Computed values

- Ag2CuGeS4 (space group I-4), (001) surface, ending in Cu (out of AgCu) over 2 S: r2SCAN work function 5.95 eV
- (101)-oriented ScTiCu$_{4}$Ga$_{2}$ surface (space group P4/mmm, tetragonal), Cu termination above 2 Ga: r2SCAN work function 4.28 eV
- (110)-oriented neodymium monobismuthide surface (space group Fm$\bar{3}$m, cubic), NdBi termination above NdBi: r2SCAN+rVV10 work function 3.83 eV
- (001)-oriented Sc$_{2}$RuAu surface (space group P4/mmm, tetragonal), Sc termination above Ru: r2SCAN work function 3.21 eV
- CaIrIn2Ga2 (space group Pmma), (100) surface, ending in half a plane of In over CaIrGa: r2SCAN work function 3.83 eV
- (101)-oriented LiBa$_{2}$N surface (space group P4$_{2}$/nmc, tetragonal), Li termination above 2 Ba: r2SCAN+rVV10 work function 2.50 eV
- RhSn2 (space group Cmce), (110) surface, ending in Sn over Rh: r2SCAN work function 4.46 eV
- (001)-oriented Mg$_{5}$AgIn$_{4}$ surface (space group P4/mmm, tetragonal), Mg termination above In, Mg and Ag: r2SCAN work function 3.80 eV
- (010)-oriented LaSi$_{5}$ surface (space group C2/m, monoclinic), LaSi$_{5}$ termination above LaSi$_{5}$: r2SCAN work function 4.14 eV
- CsYbS2 (space group R-3m), (0001) surface, ending in half a plane of Cs over S: r2SCAN+rVV10 work function 1.51 eV
- Hf2Pd2InBi (space group I-42d), (001) surface, ending in half a plane of Pd over Hf2InBi: r2SCAN work function 3.78 eV
- (101)-oriented copper disulphide surface (space group Pnnm, orthorhombic), S termination above Cu: r2SCAN work function 5.30 eV